| crystal | symmetry | case | theory | remark | result | experiment |
|---|---|---|---|---|---|---|
| MoC | P63/mmc, hexagonal | - | DFT-PBEsol | - | density 8.758 g/cm^3; ⟨d_NN⟩ 2.188 Å; lattice constant a 2.886 Å; cell length c 5.675 Å; average nearest-neighbor distance at the 6-coordinate C site 2.188 Å | MoC (hexagonal): density = 9150 kg/m³, or 9.15 g/cm³ |
| α-NaS | - | +1% biaxial strain in the (0001) plane | HSE06@PBE | - | calculated VBM–CBM gap 1.91 eV | - |
| TiNiSi2 | P4/mmm, tetragonal | +2.4% uniaxial strain along [001] | rSCAN | - | density of states within about 0.2 eV of the Fermi energy 0.474 states/eV per atom; Fermi-surface average of v_F 4.382 10⁵ m/s | - |
| ZrMoS4 | P-6m2, hexagonal | -1.6% biaxial strain in the (0001) plane | PBE+D3(BJ) | - | strain perpendicular to the (0001) plane 0.511 % | - |
| InGa2Al3P6 | P31m, trigonal | - | r²SCAN+D3(BJ) | - | mean atomic volume 21.0 Å3/atom | - |
| CuAu-ordered Ga0.5Al0.5N | - | -1.5% biaxial strain in the (110) plane | GW (G0W0@PBE) | - | calculated VBM–CBM gap 3.90 eV | - |
| Ba2Pd4PGe3 | P4mm | - | PW91 | doubtful: it includes the strain energy of another functional's geometry | formation energy per atom -0.69 eV/atom | - |
| GeInSbSe4 | - | freestanding sheet | rev-vdW-DF2 | doubtful | electron affinity (EA) 5.30 eV | - |